Calculated properties

At the PBEsol level, Fe2AgS3 in Cmce shows a DOS near EF (about ±0.4 eV) of 0.743 states/eV per atom.
At the PBEsol level, ordered Ta0.2Nb0.8W in P4/mmm shows a DOS near EF (about ±0.4 eV) of 0.706 states/eV per atom.
At the PBEsol level, ordered La2Zn0.5Cd0.5As4 in I-42m shows a DOS near EF (about ±0.4 eV) of 0.262 states/eV per atom.
At the HSE06 level, YFeRuAsP in C2 shows a DOS near EF (about ±0.4 eV) of 0.268 states/eV per atom and an YRu2AsP–YFe2AsP mixing energy (I4mm endmembers as reference) of 30.41 meV atom⁻¹.
At the r2SCAN level, a neutral Ti-on-Bi antisite in Ti4BiN2S in P-6m2 (32-atom cell) shows a DOS near EF (about ±0.4 eV) of 0.534 states/eV per atom.
At the HSE06 level, CrCuAl2 in P4/mmm shows a DOS near EF (about ±0.4 eV) of 0.301 states/eV per atom, a spin polarization ratio near the Fermi energy of 9.91 % and a maximum local spin moment of 3.347 μ_B.
At the r2SCAN level, a neutral Tc-on-Cl antisite in TcF2Cl2 in Cmmm (30-atom cell) shows a DOS near EF (about ±0.4 eV) of 0.683 states/eV per atom.
According to r²SCAN+D3(BJ)-ATM, Mg4IrPdGe2 in P-6m2 has a DOS near EF (about ±0.4 eV) of 0.172 states/eV per atom.